Simulation summary

bare bixbyite Y2O3(111), surface Y atom (bonded to 5 O, and to O of the adsorbate; 0.8 Å below the adsorbate-free surface's top heavy atom; one of 2 alike) beside reacted EtOH (split into C2H5O (on Y) and H (on O)), coverage 0.52 per nm²
functional: HSE06 ΔSCF on r²SCAN+rVV10 geometries
remark: its lab check passed, but had no case like this; other products may be lower; less sure for a transition metal in a compound
yttrium 3d5/2 core-electron binding energy shift (ΔCEBE) from the same level in the substrate: 0.32 eV